With r2SCAN, we obtain for SrCa2Mg (space group P4mm) an interband ε2 at 3 eV of 3.5 and an interband ε2 at 5 eV of 2.3.

With r2SCAN, we obtain for Sc4SnC2As (space group P-6m2) an interband ε2 at 3 eV of 8.6 and an interband ε2 at 5 eV of 7.9.

With r2SCAN, we obtain for ScNi2Al3 (space group P6/mmm) an interband ε2 at 3 eV of 11 and an interband ε2 at 5 eV of 8.9.

Calculations on Y2AgC (space group R-3m) with r2SCAN yield an interband ε2 at 0.5 eV of 9.9, an interband ε2 at 0.75 eV of 4.1, an interband ε2 at 1 eV of 8.0, an interband ε2 at 1.25 eV of 12, an interband ε2 at 1.5 eV of 14 and an interband ε2 at 2 eV of 15.